Sr<sub>2</sub>K<sub>2</sub>STe<sub>2</sub> in No. 71 by r²SCAN → calculated density 3.477 g/cm^3, mean nearest-neighbour distance 3.036 Å, a-axis length 4.902 Å, lattice parameter b 7.089 Å, unit cell dimension c 14.86 Å, average distance between K and its 2 nearest neighbours 3.139 Å
ordered Sr<sub>0.5</sub>Ca<sub>0.5</sub>S<sub>2</sub> in No. 125 by r²SCAN → calculated density 3.150 g/cm^3, mean nearest-neighbour distance 2.409 Å, a-axis length 6.017 Å, unit cell dimension c 7.455 Å, average S nearest-neighbor distance 2.101 Å
Cu4In3Bi in Pmm2 by r²SCAN → calculated density 8.754 g/cm^3, mean nearest-neighbour distance 2.598 Å, a-axis length 4.157 Å, lattice parameter b 5.019 Å, unit cell dimension c 7.342 Å, average distance between In and its 6 nearest neighbours 2.722 Å
CsRb3Cd4O2Se4 in P1 by HSE06 → calculated density 4.938 g/cm^3, mean nearest-neighbour distance 2.545 Å, a-axis length 7.015 Å, lattice parameter b 7.646 Å, unit cell dimension c 8.674 Å, average distance between Cs and its 2 nearest neighbours 3.152 Å
ordered Ca<sub>3</sub>Si<sub>0.5</sub>Ge<sub>0.5</sub>N<sub>3</sub> in No. 146 by r²SCAN → calculated density 3.187 g/cm^3, mean nearest-neighbour distance 2.075 Å, a-axis length 9.129 Å, unit cell dimension c 9.210 Å, average distance between Ge and its 3 nearest neighbours 1.920 Å, average distance between Si and its 3 nearest neighbours 1.760 Å
Al<sub>3</sub>Zn<sub>3</sub>AsP<sub>2</sub>S<sub>3</sub> in No. 8 by PBEsol → calculated density 3.487 g/cm^3, mean nearest-neighbour distance 2.327 Å, a-axis length 6.691 Å, lattice parameter b 11.59 Å, unit cell dimension c 6.650 Å, interaxial angle β in the conventional cell 109.6 °
AlCd<sub>2</sub>CuS<sub>4</sub> in No. 82 by HSE06 → calculated density 4.221 g/cm^3, mean nearest-neighbour distance 2.345 Å, a-axis length 5.614 Å, unit cell dimension c 11.07 Å, average distance between Cd and its 4 nearest neighbours 2.548 Å
ordered Sc<sub>2</sub>Al<sub>0.25</sub>In<sub>0.75</sub>Se in No. 166 by r²SCAN → calculated density 4.901 g/cm^3, mean nearest-neighbour distance 2.770 Å, a-axis length 7.364 Å, unit cell dimension c 22.66 Å, average distance between In and its 6 nearest neighbours 3.001 Å, average distance between Al and its 6 nearest neighbours 2.969 Å
Ag4Al3GaSe8 in P1 by HSE06 → calculated density 5.046 g/cm^3, mean nearest-neighbour distance 2.460 Å, a-axis length 6.787 Å, lattice parameter b 6.987 Å, unit cell dimension c 8.425 Å, average distance between Al and its 4 nearest neighbours 2.401 Å
KNaBeGeCl6 in R3 by PBEsol → calculated density 2.183 g/cm^3, mean nearest-neighbour distance 2.309 Å, a-axis length 6.776 Å, average distance between K and its 6 nearest neighbours 3.129 Å, average distance between Na and its 6 nearest neighbours 2.847 Å
ordered Ba<sub>1.5</sub>Sr<sub>0.5</sub>Ca<sub>2</sub>Bi<sub>2</sub>S in No. 38 by HSE06 → calculated density 5.152 g/cm^3, mean nearest-neighbour distance 3.027 Å, a-axis length 7.464 Å, lattice parameter b 7.465 Å, unit cell dimension c 18.05 Å, average Sr nearest-neighbor distance 3.005 Å
RuCuAg<sub>2</sub>Co<sub>2</sub> in No. 12 by r²SCAN → calculated density 9.857 g/cm^3, mean nearest-neighbour distance 2.526 Å, a-axis length 9.513 Å, lattice parameter b 5.371 Å, unit cell dimension c 8.032 Å, interaxial angle β in the conventional cell 125.1 °
Co<sub>8</sub>Pt in No. 139 by PBEsol → calculated density 11.21 g/cm^3, mean nearest-neighbour distance 2.414 Å, a-axis length 7.480 Å, unit cell dimension c 3.529 Å, average distance between Co and its 12 nearest neighbours 2.489 Å
CoNb<sub>3</sub>C<sub>4</sub> in No. 221 by r²SCAN → calculated density 7.426 g/cm^3, mean nearest-neighbour distance 2.209 Å, a-axis length 4.418 Å, average distance between Nb and its 6 nearest neighbours 2.209 Å, average distance between Co and its 6 nearest neighbours 2.209 Å
ordered Cd<sub>0.25</sub>Hg<sub>0.25</sub>Mg<sub>0.5</sub>S<sub>0.25</sub>Se<sub>0.75</sub> in No. 8 by HSE06 → calculated density 4.870 g/cm^3, mean nearest-neighbour distance 2.561 Å, a-axis length 28.48 Å, lattice parameter b 4.249 Å, unit cell dimension c 7.355 Å, interaxial angle β in the conventional cell 105.0 °
Cu<sub>8</sub>V<sub>3</sub>Nb in No. 12 by r²SCAN → calculated density 8.393 g/cm^3, mean nearest-neighbour distance 2.458 Å, a-axis length 8.416 Å, lattice parameter b 7.662 Å, unit cell dimension c 4.643 Å, interaxial angle β in the conventional cell 94.60 °
PbPtHf<sub>2</sub> in No. 123 by r²SCAN → calculated density 15.80 g/cm^3, mean nearest-neighbour distance 3.036 Å, average distance between Hf and its 12 nearest neighbours 3.044 Å, average distance between Pt and its 12 nearest neighbours 3.044 Å
Ti<sub>5</sub>SiO<sub>12</sub> in No. 1 by PBEsol → calculated density 2.396 g/cm^3, mean nearest-neighbour distance 1.757 Å, a-axis length 5.390 Å, lattice parameter b 8.178 Å, unit cell dimension c 8.192 Å, average distance between Si and its 4 nearest neighbours 1.632 Å
Ir<sub>6</sub>La<sub>2</sub>SrSi<sub>6</sub> in No. 69 by r²SCAN → calculated density 10.56 g/cm^3, mean nearest-neighbour distance 2.571 Å, a-axis length 5.847 Å, lattice parameter b 10.35 Å, unit cell dimension c 17.54 Å, average distance between Sr and its 16 nearest neighbours 3.266 Å
Nb<sub>4</sub>Sr<sub>5</sub>O<sub>15</sub> in No. 164 by HSE06 → calculated density 5.475 g/cm^3, mean nearest-neighbour distance 2.047 Å, a-axis length 5.653 Å, unit cell dimension c 11.51 Å, average distance between Sr and its 12 nearest neighbours 2.839 Å [experiment: Nb4Sr5O15 (phase not stated): density 5.49 g/cm³ (from XRD lattice parameters)]
Sn<sub>2</sub>GaNiO<sub>6</sub> in No. 146 by r²SCAN → calculated density 6.709 g/cm^3, mean nearest-neighbour distance 2.039 Å, a-axis length 5.320 Å, unit cell dimension c 13.99 Å, average distance between Sn and its 6 nearest neighbours 2.141 Å
Ga<sub>3</sub>Al<sub>3</sub>Co<sub>5</sub> in No. 44 by r²SCAN → calculated density 7.272 g/cm^3, mean nearest-neighbour distance 2.424 Å, a-axis length 4.004 Å, lattice parameter b 11.98 Å, unit cell dimension c 5.566 Å, average distance between Ga and its 12 nearest neighbours 2.607 Å
In2GaAl2BAs6 in Cm by HSE06 → calculated density 4.949 g/cm^3, mean nearest-neighbour distance 2.366 Å, a-axis length 20.67 Å, lattice parameter b 3.984 Å, unit cell dimension c 7.002 Å, interaxial angle β in the conventional cell 108.7 °
ordered Sn<sub>2.5</sub>Si<sub>0.5</sub>C in No. 6 by r²SCAN → calculated density 5.569 g/cm^3, mean nearest-neighbour distance 2.166 Å, a-axis length 6.641 Å, lattice parameter b 3.969 Å, unit cell dimension c 7.305 Å, interaxial angle β in the conventional cell 90.45 °